DFT results

* HZO (HfZrO4) (space group Pc), complex formed by a Ti-on-Hf substitution and a F-on-O substitution (TiHf–FO), polar orthorhombic phase, Hf and Zr in alternate (001) planes, charge 0, spin 1/2, on the O site with 2 Hf and 1 Zr at a mean 2.11 Å, about C1 symmetry, nucleus: O with 1 Ti at 2.10 Å, 2 Zr at 2.12 to 2.25 Å and 1 Hf at 2.21 Å, 2.1 Å from the atom with the most spin: HSE06 hybrid DFT ¹⁷O principal hyperfine coupling constant (smallest in magnitude) -1.67 MHz, oxygen-17 hyperfine interaction tensor eigenvalue with the middle absolute value 4.78 MHz, oxygen-17 hyperfine interaction tensor eigenvalue farthest from zero 5.01 MHz, core spin-polarisation contribution to A_iso(¹⁷O) 0.47 MHz
* monoclinic ZrO2 (space group P21/c), C on O's site next to La on Zr's site, charge 0, spin 1/2, on the O site with 4 Zr at a mean 2.21 Å, about C1 symmetry, nucleus: O with 4 Zr at 2.20 to 2.24 Å, 2.72 Å from the atom with the most spin: HSE06 hybrid DFT ¹⁷O principal hyperfine coupling constant (smallest in magnitude) -2.47 MHz, oxygen-17 hyperfine interaction tensor eigenvalue with the middle absolute value -2.64 MHz, oxygen-17 hyperfine interaction tensor eigenvalue farthest from zero -9.29 MHz, core spin-polarisation contribution to A_iso(¹⁷O) 1.41 MHz
* beta-gallium oxide (space group C2/m), complex formed by a Si-on-Ga substitution and a Li-on-Ga substitution (SiGa–LiGa), charge +1, spin 1, on the Ga site with 4 O at a mean 1.84 Å and the Ga site with 4 O at a mean 1.84 Å, about C1 symmetry, nucleus: O with 2 Ga at 1.90 to 2.01 Å and 1 Li at 1.95 Å, 2.95 Å from the atom with the most spin: HSE06 hybrid DFT ¹⁷O principal hyperfine coupling constant (smallest in magnitude) 33.0 MHz, oxygen-17 hyperfine interaction tensor eigenvalue with the middle absolute value 33.6 MHz, oxygen-17 hyperfine interaction tensor eigenvalue farthest from zero -157 MHz, core spin-polarisation contribution to A_iso(¹⁷O) 54.3 MHz
* polar orthorhombic hafnium oxide (space group Pca21), complex formed by the O vacancy and a C-on-O substitution (VO–CO), charge +3, spin 1/2, on the O site with 3 Hf at a mean 2.10 Å and the O site with 4 Hf at a mean 2.18 Å, about C1 symmetry, nucleus: O with 1 C at 1.40 Å and 3 Hf at 2.07 to 2.61 Å, 1.4 Å from the atom with the most spin: HSE06 hybrid DFT (remark: the electron may be partly the host's own) ¹⁷O principal hyperfine coupling constant (smallest in magnitude) 5.08 MHz, oxygen-17 hyperfine interaction tensor eigenvalue with the middle absolute value 6.84 MHz, oxygen-17 hyperfine interaction tensor eigenvalue farthest from zero -48.9 MHz, core spin-polarisation contribution to A_iso(¹⁷O) 14.3 MHz
* alpha-alumina, complex formed by a Hf-on-Al substitution and a Hf-on-Al substitution (HfAl–HfAl), charge +1, spin 1/2, about D3 symmetry, nucleus: O with 4 Al at 1.81 to 1.98 Å, 4.49 Å from the atom with the most spin, mean of 6 alike: HSE06 hybrid DFT ¹⁷O principal hyperfine coupling constant (smallest in magnitude) -0.86 MHz, oxygen-17 hyperfine interaction tensor eigenvalue with the middle absolute value -0.89 MHz, oxygen-17 hyperfine interaction tensor eigenvalue farthest from zero -1.62 MHz, core spin-polarisation contribution to A_iso(¹⁷O) 0.10 MHz
* wurtzite zinc oxide (space group P63mc), complex formed by the O vacancy and a Na-on-Zn substitution (VO–NaZn), charge 0, spin 1/2, about Cs symmetry, nucleus: O with 4 Zn at 1.94 to 2.00 Å, 1.94 Å from the atom with the most spin, mean of 2 alike: HSE06 hybrid DFT (remark: this charge is never the stable one) ¹⁷O principal hyperfine coupling constant (smallest in magnitude) -14.2 MHz, oxygen-17 hyperfine interaction tensor eigenvalue with the middle absolute value -14.4 MHz, oxygen-17 hyperfine interaction tensor eigenvalue farthest from zero -24.7 MHz, core spin-polarisation contribution to A_iso(¹⁷O) 2.55 MHz
* HfSiO4 (space group I41/amd), B on Si's site next to Si on Hf's site, charge -2, spin 1/2, about Cs symmetry, nucleus: O with 1 Si at 1.63 Å and 2 Hf at 2.08 to 2.34 Å, 4.71 Å from the atom with the most spin: HSE06 hybrid DFT ¹⁷O principal hyperfine coupling constant (smallest in magnitude) -7.23 MHz, oxygen-17 hyperfine interaction tensor eigenvalue with the middle absolute value -7.33 MHz, oxygen-17 hyperfine interaction tensor eigenvalue farthest from zero -10.4 MHz, core spin-polarisation contribution to A_iso(¹⁷O) 0.62 MHz
* ZrSiO4 (space group I41/amd), Al on Si's site, charge 0, spin 1/2, about Cs symmetry, nucleus: O with 1 Al at 1.82 Å and 2 Zr at 2.22 to 2.36 Å, with the most spin: HSE06 hybrid DFT (remark: a lower, rearranged state exists) ¹⁷O principal hyperfine coupling constant (smallest in magnitude) 77.8 MHz, oxygen-17 hyperfine interaction tensor eigenvalue with the middle absolute value 79.9 MHz, oxygen-17 hyperfine interaction tensor eigenvalue farthest from zero -299 MHz, core spin-polarisation contribution to A_iso(¹⁷O) 106 MHz